Simulation summary

1. O vacancy with added H and OH near the interface of nitrided SiO2 on the polar faces of 4H-SiC, 0.9 Å inside the nitrided a-SiO2 layer from interface 1, the (0001) Si face of 4H-SiC: HSE06 (remark: one site in one model; a lower structure may be missing; its rebonding leaves an atom further out short of a bond; the defect moves or rebonds away from this site; not checked against measurements) binding energy (positive if bound) relative to a free H atom and a free OH radical (charge +1 before and after) 6.78 eV